| Formula | Symmetry | Case | Functional | Remark | Defect formation enthalpy ΔHf [eV] |
|---|---|---|---|---|---|
| Al2LaO6Y | R32 | neutral Al vacancy defect (Vac_Al), pure-element reservoirs, 40-atom supercell | PBE | - | 11.50 |
| LaYSi | I4/mmm | neutral Y vacancy, 30-atom cell, from the pure elements | PET-MAD-S 1.6 (machine-learned potential) | - | 0.51 |
| wurtzite germanium carbide | - | neutral Ge self-interstitial (Ge_i), Ge-rich limit, 48-atom supercell | PET-OMat-S (machine-learned potential) | - | 8.99 |
| rutile-type osmium dioxide | - | neutral O vacancy defect (Vac_O), O-rich limit, 24-atom supercell | LDA | doubtful: it includes the strain energy of another functional's geometry | 5.41 |
| alpha-magnesium antimonide | - | neutral Mg vacancy defect (Vac_Mg) (6-fold site), Sb-rich limit, 30-atom supercell | PBEsol | doubtful: it includes the strain energy of another functional's geometry | 1.43 |
| Ta2O5 | Cmmm | neutral H interstitial, 28-atom cell, Ta-rich | PBEsol | - | 0.24 |
| HgY | Pm-3m | neutral Hg self-interstitial (Hg_i), Y-rich limit, 32-atom supercell | PET-MAD-S 1.6 (machine-learned potential) | - | 3.40 |
| NbW3Se8 | Pmm2 | neutral Se vacancy (site 2 of 4), 24-atom cell, from the pure elements | LAK | doubtful: it includes the strain energy of another functional's geometry | 2.14 |
| PtRu2 | Immm | neutral antisite Ru on the Pt sublattice (Ru_Pt), Ru-rich limit, 27-atom supercell | PBE | doubtful: it includes the strain energy of another functional's geometry | 0.20 |
| Al3Ag | Pm-3m | neutral Ag-on-Al antisite, 32-atom cell, Al-rich | PBE+D3(BJ) | doubtful: it includes the strain energy of another functional's geometry | -0.54 |
| SiGe5N8 | I-4 | neutral Ge vacancy (site 2 of 2), 28-atom cell, from the pure elements | r2SCAN | - | 8.03 |
| Re2W | P-3m1 | neutral antisite W on the Re sublattice (W_Re) (next to 9 Re and 3 W), W-rich limit, 24-atom supercell | PBEsol | - | 0.53 |
| O4Sn3Zn | P-1 | neutral Sn vacancy defect (Vac_Sn) (site 2 of 3), pure-element reservoirs, 32-atom supercell | PBE+D3(BJ) | - | 2.45 |
| Ge3Si4Sn | P3m1 | neutral Ge vacancy defect (Vac_Ge) (next to 4 Si), pure-element reservoirs, 32-atom supercell | rSCAN | doubtful: it includes the strain energy of another functional's geometry | 3.48 |
| SSeZn2 | R3m | neutral S self-interstitial (S_i), pure-element reservoirs, 28-atom supercell | SevenNet-l3i5 (machine-learned potential) | - | 1.78 |
| zincblende indium phosphide | F-43m | neutral antisite P on the In sublattice (P_In), P-rich limit, 32-atom supercell | PBEsol+D3(BJ) | doubtful: it includes the strain energy of another functional's geometry | 1.98 |
| molybdenum ditelluride | P21/m | neutral Te vacancy defect (Vac_Te) (site 1 of 4), Mo-rich limit, 24-atom supercell | PET-OMat-S (machine-learned potential) | doubtful: it includes the strain energy of another functional's geometry | 1.95 |
| sulvanite-type copper niobium sulfide | - | neutral Nb vacancy defect (Vac_Nb), pure-element reservoirs, 32-atom supercell | PET-OMat-S (machine-learned potential) | - | 5.71 |
| Ge3SiO8 | Immm | neutral O vacancy (site 1 of 3), 36-atom cell, from the pure elements | WC | doubtful: it includes the strain energy of another functional's geometry | 4.31 |
| molybdenum phosphide | P3m1 | neutral Mo vacancy defect (Vac_Mo), P-rich limit, 36-atom supercell | PET-MAD-S 1.6 (machine-learned potential) | - | 0.36 |
| Ge3Sn | P3m1 | neutral Ge vacancy defect (Vac_Ge) (site 3 of 6), Sn-rich limit, 32-atom supercell | PBEsol | - | 1.17 |
| CuInSe4Zn2 | I-42m | neutral antisite Cu on the Se sublattice (Cu_Se), pure-element reservoirs, 32-atom supercell | PBEsol | - | 3.55 |
| Mo2CoAl | F-43m | neutral Mo vacancy (next to 4 Co and 4 Mo), 32-atom cell, from the pure elements | PBE | - | 1.98 |
| C3N3NbTa5 | Imm2 | neutral antisite C on the N sublattice (C_N) (next to 5 Ta), pure-element reservoirs, 36-atom supercell | PET-MAD-S 1.6 (machine-learned potential) | - | 2.07 |
| Ga4Al2N3P3 | P3m1 | neutral P vacancy (site 3 of 3), 36-atom cell, from the pure elements | PBE+D3 | doubtful: it includes the strain energy of another functional's geometry | 1.85 |
| Ge5Si3 | P-42m | neutral Ge vacancy defect (Vac_Ge) (next to 4 Ge), -1% biaxial (001) strain, 32-atom supercell, Si-rich conditions | MACE-MPA-0 (machine-learned potential) | - | 2.07 |
| H4Mg3O5 | P-3m1 | neutral O vacancy defect (Vac_O) (site 2 of 3), pure-element reservoirs, 48-atom supercell | PBE+D3(BJ) | - | 4.02 |
| Ga6S2SeTe3 | - | neutral antisite Te on the S sublattice (Te_S) in a sheet, pure-element reservoirs, 36-atom supercell | MACE-MPA-0 (machine-learned potential) | - | 0.15 |
| CdMg2O6Zn3 | R3 | neutral Mg self-interstitial (Mg_i), pure-element reservoirs, 24-atom supercell | PBEsol | - | 0.78 |
| TiMoS4 | P-6m2 | neutral S vacancy (next to 3 Ti), 24-atom cell, from the pure elements | PET-MAD-S 1.6 (machine-learned potential) | doubtful: it includes the strain energy of another functional's geometry | 1.54 |
| As2SrZr | R-3m | neutral antisite Zr on the Sr sublattice (Zr_Sr), pure-element reservoirs, 28-atom supercell | PBEsol | - | 0.77 |
| CoNi4Si10 | Immm | neutral Ni vacancy (site 1 of 2), 30-atom cell, from the pure elements | SevenNet-l3i5 (machine-learned potential) | - | 1.41 |